{"formula": "a free-standing (011) film of 8 cation layers cut from polar orthorhombic (Pca21) HfO2", "case": "polar axis c, with 2 × (O replaced by 2 F) on each face per 37 Å² cell", "xc": "r2SCAN+rVV10", "remark": "not checked against measurements", "spacing between cation layers 7 and 8 (counted from the polarization's positive face) [Å]": 1.766}
{"formula": "isolated slab with 8 metal-atom layers built from bulk ferroelectric Pca21 Hf0.5Zr0.5O2 in the (011) orientation", "case": "P ∥ c, alt. Hf/Zr planes, Cl⁻ ads. on (+) face, H⁺ ads. on (−) face, 1 each per 37 Å²", "xc": "r2SCAN+rVV10", "remark": "not checked against measurements", "spacing between cation layers 7 and 8 (counted from the polarization's positive face) [Å]": 1.610}